First-principles data

At the RPBE level, Mo self-diffusion along the coincidence interface of Mo(110) with Ru(0001) (commensurate 15:16 supercell, rotated 24.7°, with Ru strained 3%/0.9%) (remark: the same calculation in r2SCAN missed its lab check; an idealized interface) shows a vacancy migration barrier along [$\bar{1}$11] (Mo vacancy) of 1.19 eV and a vacancy migration barrier along [1$\bar{1}$2] (Mo vacancy) of 1.19 eV. According to DFT (PBEsol), Mo self-diffusion along the coincidence interface of Mo(110) with N-terminated WC-type TaN(0001) (15:14 supercell match, relative rotation 0.4°, with the strain (1.4% and -0.7%) applied to TaN) (remark: the same calculation in r2SCAN missed its lab check; an idealized interface) has a vacancy migration barrier along [$\bar{1}$11] (Mo vacancy) of 2.17 eV and a vacancy migration barrier along [1$\bar{1}$2] (Mo vacancy) of 1.56 eV.